Simulation summary

[r²SCAN+rVV10] Y3IrBr3 (space group P21/m, no. 11): net moment = 0.0 μB per atom